Task: estimate the scalar-relativistic PBE0 result for the Fe–Hg pair (neutral atoms, isolated) (lowest state found, E(AB) − E(A) − E(B)) (remark: not checked against measurements).
Answer: E_int at R = 2.4 Å 0.358 eV and E_int at R = 2.6 Å 0.090 eV